Calculated properties

According to DFT (r2SCAN), CrAlBiO6 [P4_2nm] has a mean Bi on-site force constant of 434 N/m, a mean Al on-site force constant of 245 N/m, a mean Cr on-site force constant of 378 N/m and a mean O on-site force constant of 221 N/m.
At the r2SCAN+rVV10 level, ZnBa2SbN [P2_1/m] shows a mean Ba on-site force constant of 70 N/m, a mean Zn on-site force constant of 128 N/m, a mean Sb on-site force constant of 87 N/m and a mean N on-site force constant of 111 N/m.
At the r2SCAN+rVV10 level, AgCd2InSe4 [I-42m] shows a mean Ag on-site force constant of 50 N/m, a mean Cd on-site force constant of 88 N/m, a mean In on-site force constant of 141 N/m and a mean Se on-site force constant of 120 N/m.
According to DFT (r2SCAN), Tl3ThF7 [Cmcm] has a mean Tl on-site force constant of 41 N/m, a mean Th on-site force constant of 315 N/m and a mean F on-site force constant of 66 N/m.
According to DFT (r2SCAN), cadmium pyroniobate [Ima2] has a mean Cd on-site force constant of 92 N/m, a mean Nb on-site force constant of 451 N/m and a mean O on-site force constant of 193 N/m.
According to DFT (r2SCAN), Cs2BiWO8P [Ibca] has a mean Cs on-site force constant of 39 N/m, a mean Bi on-site force constant of 157 N/m, a mean W on-site force constant of 1063 N/m, a mean P on-site force constant of 952 N/m and a mean O on-site force constant of 277 N/m.
According to r2SCAN+rVV10, MnC10O2N8H8 [P-1] has a mean Mn on-site force constant of 131 N/m, a mean C on-site force constant of 860 N/m, a mean O on-site force constant of 315 N/m, a mean N on-site force constant of 663 N/m and a mean H on-site force constant of 226 N/m.
At the DFT (r2SCAN) level, BaCu(CO3)F2 [P63/m] shows a mean Ba on-site force constant of 80 N/m, a mean Cu on-site force constant of 198 N/m, a mean C on-site force constant of 892 N/m, a mean O on-site force constant of 396 N/m and a mean F on-site force constant of 93 N/m.